5-atom Zn cluster on the bare m-HfO2(-111) surface, minimum-energy piled-up or vertical arrangement by r²SCAN+rVV10 → shortest Zn-Zn distance within the cluster 2.43 Å, shortest distance to a surface O atom 1.97 Å, net Bader charge on the cluster 0.30 e, net Hirshfeld spin moment on the cluster 0.0 μB, adhesion energy against the free cluster frozen in this shape (positive if bound) 2.47 eV
a 6-atom Zn cluster on Ru(0001), lowest flat-lying form by r²SCAN+rVV10 → shortest Zn-Zn distance within the cluster 2.64 Å, shortest distance to a surface Ru atom 2.56 Å, net Bader charge on the cluster 0.78 e, net Hirshfeld spin moment on the cluster 0.0 μB, adhesion energy against the free cluster frozen in this shape (positive if bound) 11.76 eV